DFT results

Crystal & Case & Method & Remark & Bond distance of the new Si–I bond in the final state [Å] \\
\hline
Si(110) with a full layer of H, one on each top Si atom & etch step I(g) → I (on its neighbour Si), with the surface's Si-Si parted (the first reaction of I• near the Si-Si chain bond of (*Si)(*SiH)2SiI), 1.25 nm² cell & r²SCAN+rVV10 & - & 2.50 \\
OH-terminated a-SiO$_2$, 4.1 OH/nm² & etch step (*O)3Si(OH) + HI(g) → (*O)3SiI + H2O(g) (HI replacing OH), at a site where one Si atom starts bonded to O at 1.59, O at 1.61, O at 1.64, O at 1.65 Å, 1.45 nm² cell & r²SCAN+rVV10 & one patch of a glass that a learned potential made; one site of one small amorphous model; the surface is metastable, as it has a lower form & 2.42 \\